First-principles data

[r²SCAN + T-matrix and Boltzmann transport] zinc blende gallium arsenide [No. 216], W(Ga), charge state +1, 2 unpaired electrons, free-carrier scattering neglected (remark: this method missed its lab check on dopants that give free carriers; the defect's scattering is probably a little low; leaves out scattering by the defect's spin or reorientation): critical defect concentration for a 10% drop in κL at 300 K = 1.3e+19 cm^-3, critical defect concentration for a 50% drop in κL at 300 K = 1.8e+20 cm^-3
[r²SCAN + T-matrix and Boltzmann transport] 3C-gallium phosphide, C(P), charge state -1, free-carrier scattering neglected (remark: this method missed its lab check on dopants that give free carriers; the defect's scattering is probably a little low): critical defect concentration for a 10% drop in κL at 300 K = 3.2e+19 cm^-3, critical defect concentration for a 50% drop in κL at 300 K = 4.7e+20 cm^-3